First-principles data

* orthorhombic LaNi8PrRu2 (Pmm2, no. 25): r²SCAN bulk modulus 147 GPa
* Ta12MoO33 (C2): r²SCAN bulk modulus 189 GPa
* cubic O3RaTi (Pm-3m, no. 221): r2SCAN+rVV10 bulk modulus 179 GPa
* triclinic FeMg2Os2Ru3Si8 (P-1, no. 2): r2SCAN+rVV10 bulk modulus 190 GPa
* tetragonal B2HMoTeTi4 (I4/mcm, no. 140): r²SCAN bulk modulus 180 GPa
* CsSi (I41/acd): r2SCAN+rVV10 bulk modulus 18 GPa
* tetragonal As4CsIr4LaRu4Si4Sr2 (P4/mmm, no. 123): r²SCAN bulk modulus 85 GPa
* trigonal O15Sr5Ta4 (P-3m1, no. 164): r2SCAN+rVV10 bulk modulus 141 GPa
* cubic AsFeMn (F-43m, no. 216): r²SCAN bulk modulus 92 GPa
* orthorhombic AsCdInTe (Pmn2_1, no. 31): r²SCAN bulk modulus 48 GPa
* cubic Cu6F24LiTl8Y (Pm-3, no. 200): PBEsol bulk modulus 56 GPa
* tetragonal Hf5Te2Tl2 (I4/mmm, no. 139): r2SCAN+rVV10 bulk modulus 67 GPa
* orthorhombic Nb3Pd7Te2 (Immm, no. 71): PBEsol bulk modulus 64 GPa
* tetragonal Nd2O2Te (I4/mmm, no. 139): r²SCAN bulk modulus 78 GPa
* VCr4 (I4/m): r²SCAN bulk modulus 117 GPa
* Cu8WMo3Te16 (P-4m2): r2SCAN+rVV10 bulk modulus 27 GPa
* AgCuS (Cmcm): r²SCAN bulk modulus 51 GPa
* Li4NiHfO6 (C2): r²SCAN bulk modulus 123 GPa
* Rb2ThO3 (C2/m): r2SCAN+rVV10 bulk modulus 65 GPa
* LiCrHfS4 (Imma): r²SCAN bulk modulus 64 GPa
* rhombohedral B3GdN6Sr3 (R-3m, no. 166): r²SCAN bulk modulus 97 GPa
* orthorhombic H3NiTi (Cmcm, no. 63): r²SCAN bulk modulus 164 GPa
* Hf2N2Po (C2/c): r²SCAN bulk modulus 87 GPa
* monoclinic Ca2GaHg (P2_1/m, no. 11): r²SCAN bulk modulus 39 GPa
* tetragonal C3NNb2ScTi (P4/nmm, no. 129): r²SCAN bulk modulus 272 GPa
* Ca3In2O12Si3 garnet: r²SCAN bulk modulus 143 GPa
* tetragonal In5N4Ni13Pd4Zn2 (P4/mmm, no. 123): r²SCAN bulk modulus 183 GPa
* WAs2Te2 (P3m1): r2SCAN+rVV10 bulk modulus 34 GPa
* pseudowollastonite-type BaGeO3: r²SCAN bulk modulus 63 GPa
* KCuSi4O9 (C2/m): PBEsol bulk modulus 25 GPa
* orthorhombic I3KP2Sr4 (Immm, no. 71): r²SCAN bulk modulus 25 GPa
* orthorhombic Cu2SiSr (Cmcm, no. 63): r²SCAN bulk modulus 73 GPa